DFT results

crystal  space group  system  functional  theoretical energy band gap [eV]
PdRb2Br4Cl2(101)  I4/mmm, tetragonal  slab thickness = 17.6 Å  sX-LDA  1.23